Computed values

PBEsol predicts that Cu3Pt (#221) (+3% uniaxial deformation along [110], cell otherwise fixed) (remark: doubtful) has a mean Fermi velocity ⟨vF⟩ of 5.256 10⁵ m/s. vdW-DF3-opt2 gives L10 AuCu (P4/mmm) (+0.8% uniaxial strain along [110]) (remark: doubtful) a mean Fermi velocity ⟨vF⟩ of 9.648 10⁵ m/s. LAK gives SbBi3 (#229) (remark: doubtful) a mean Fermi velocity ⟨vF⟩ of 9.045 10⁵ m/s. r2SCAN gives NiAs-type ScTe (-0.5% biaxial strain parallel to (10-10)) (remark: doubtful) a mean Fermi velocity ⟨vF⟩ of 2.976 10⁵ m/s.